Computed values

transition-state theory on optB88-vdW//r²SCAN+rVV10 (no better than guessing on published processes) predicts that the initial uptake of bis(tert-butylimido)bis(dimethylamido)molybdenum after the inhibitor acetic acid (100 Pa; a full layer wherever it stays) on bare Mo(110) versus amorphous Si3N4 with 4.3 NH2 and 4.3 NH per nm² (precursor at 10 Pa) (remark: r2SCAN+rVV10 missed its lab check on sticking probabilities; first steps on ideal surfaces, not a film's selectivity; one patch of a glass that a learned potential made; the slab has a lower form; this approach missed its lab check on selectivity; uptake on Si3N4 is rough) has a log10 of the ratio of the uptake rate on Mo(110) to that on Si3N4 at 150 °C of 5.6.